[PBEsol on HSE06 geometries] beta-silicon nitride, Hf incorporated on the Si sublattice paired with Hf incorporated on the Si sublattice, charge -1, spin 1/2, about C1 symmetry, nucleus: Si with 4 N at 1.68 to 1.75 Å, 3.0 Å from the atom with the most spin: Voronoi atomic spin population ρ = 0.072 electrons
[LDA] an antiparallel bilayer of CdI2 in AbC CbA stacking, sites lettered from the bottom, anions in capitals (remark: not checked against measurements): total energy minus that of the AbC AcB-stacked structure = 68.44 meV per unit cell, perpendicular distance between facing atomic planes of neighbouring layers = 4.092 Å
[RPBE//r2SCAN+rVV10] clean GaP (001) 2×4 mixed-dimer structure, reaction H2S(g) → SH* + H* (dissociative adsorption; SH goes to the Ga atom and H to the P atom) at the two atoms of one dimer (bare Ga and bare P), periodic cell with a 2.36 nm² cross section (remark: r2SCAN+rVV10 missed its lab check on barriers): E_a (from the adsorbed state) = 0.33 eV, E_TS relative to the separated reactants = 0.14 eV, ΔE‡_rev = 0.96 eV
[r2SCAN+rVV10//rev-vdW-DF2] surface reaction NH3(ad) → NH2(ad) + H(ad) on ethylbenzene-modified Mo(321) (1.2 molecules nm⁻²), 1.67 nm² cell, PhEt: ethylbenzene (remark: the same calculation in rev-vdW-DF2 missed its lab check on clean surfaces' barriers; the clean surface's cell may differ in width): transition-state destabilization relative to the clean surface, both energies referenced to the gas (positive = less stable) = 0.10 eV
[HSE06 (partly with r2SCAN force constants) + T-matrix] alpha-Al2O3 [R-3c], As on Al's site, charge -2, As relaxed off the site (remark: not checked against measurements; the defect's scattering is probably a little low; a charged defect's resonance can depend on the cell's size): minimum resonant phonon-scattering frequency, sharp or broad, from the phase shifts δ(ω) = 3.6 THz
[PBEsol] 2×1-reconstructed (100) face of silicon with each row consisting of identically oriented OH–Si–Si–H dimers, band of the Si-O stretch of OH bonded to Hf and Si (one mode per cell) at the reacting site before the step O-H* + O-HfCl3* → (O)2HfCl2* + HCl (earlier: HfCl4 binds at O-H and loses Cl as HCl), lateral cell size 1.2 nm² (remark: not checked against measurements): per-cell infrared absorption intensity for light polarized normal to the surface = 31 km/mol
[RPBE//r2SCAN+rVV10] amorphous ZrF4, reaction ZrBr* + F* + HBr(g) → ZrBr2* + HF(g) at a top Zr atom (originally bonded to 6 F), lateral cell area of 1.39 nm² (remark: not checked against measurements; one site of one small amorphous model): reaction energy of ligand uptake = 0.74 eV
[HSE06 band edges on the r2SCAN+rVV10 line-up] short-circuited Ru(0001)/ZrO2(111)/Ru(0001) capacitor with a polar Pca2_1 film, 6 cation planes thick, hcp Ru strained to fit the film, abrupt single-domain model, polarization counted from cubic fluorite, with 1/2 O removed and 1/2 F added for each outermost cation at its top interface, polarized away from the top interface (remark: this method missed its lab check): n-type Schottky barrier with polarisation pointing away from the interface = 1.82 eV, electron Schottky barrier height with polarization pointing toward the interface = 2.28 eV, hole barrier height for polarization directed away from the interface = 3.69 eV, hole barrier Φ_h at the interface with positive bound polarization charge = 3.23 eV
[DD-r2SCAN] monoclinic hafnium oxide, Ti incorporated on the Hf sublattice paired with the O vacancy, most favourable atomic arrangement for each defect charge (remark: not checked against measurements): relaxation volume in charge state +2 with the Fermi level at the valence band maximum = -5.8 Å³, charge-state +2 relaxation volume, Fermi level pinned to the conduction band edge = -3.3 Å³, slope of defect formation energy vs. (001) biaxial tensile strain, charge state +2, Fermi level at VBM = 121 meV/%, dE^f/dε under [100] uniaxial tension, charge state +2, E_F = E_V = 74 meV/%
[RPBE] vanadium trialuminide [I4/mmm], C interstitial paired with the vanadium vacancy, Al3Ti-type structure (remark: not checked against measurements; probably only metastable against splitting into two defects): relative formation energy of C (most stable site = 0) under extreme Al-rich conditions, at which a native defect forms at no energy cost = 0.45 eV, relative formation energy of C (most stable site = 0) under extreme V-rich conditions, at which a native defect forms at no energy cost = 2.53 eV, formation energy relative to the most stable C site, at the midpoint of the chemical potential range = 1.49 eV
[LDA on r2SCAN+rVV10 geometries] unsupported 6-cation-layer (010) slab cleaved from ferroelectric o-ZrO2 (Pca21), polar direction c, surface excess of 2 O per 27 Å² on each side, as peroxo species (remark: not checked against measurements; the bare film is only metastable): chemisorption energy per O from O2 as a peroxo species on the bare film (negative when favoured) = -0.237 eV
[harmonic transition-state theory on optB88-vdW//rev-vdW-DF2] dissociation of adsorbed HCl into Cl* and H* on Ru(0001) at a Cl precoverage of 6.9 nm⁻², simulation cell of 1.02 nm² in the surface plane (remark: the same calculation in rev-vdW-DF2 missed its lab check on clean surfaces' barriers; an adsorbed state may be short-lived; the saddle is mainly another motion than the bond's breaking): log10 of the forward rate constant in s⁻¹ at 200 °C = 9.7, log10 of the forward rate constant in s⁻¹ at 300 °C = 10.2, log10 of the forward rate constant in s⁻¹ at 400 °C = 10.6